{"compound": "amorphous SiO2 with 4.1 OH per nm²", "system": "reaction Mo(cht)(CO)3 → Mo(cht)(CO)2* + CO (Mo(cht)(CO)3 = tricarbonyl(cycloheptatriene)molybdenum) at a full inhibitor layer of (dimethylamino)trimethylsilane (bound by SiMe3(NMe2) + H* → SiC3H9* + C2H7N; 2.8 per nm²), 1.45 nm² cell", "method": "HSE06-D3(BJ)//r2SCAN+rVV10", "remark": "not checked against measurements; a spectator ligand has slipped on or left its metal; one patch of a glass that a learned potential made; the slab has a lower form", "reaction energy (from the separated reactants to the adsorbed products) [eV]": 2.08}